First-principles data

When Al replacing Si in Si2N2O in Cmc2_1, No. 36 (1 in 12) is calculated with r²SCAN, the largest spin moment on one atom is 0.121 μB.
We ran PBEsol on a neutral O self-interstitial in tetragonal WO3 in P4/nmm, No. 129 (32-atom cell) (remark: doubtful) and found that its largest spin moment on one atom is 1.762 μB.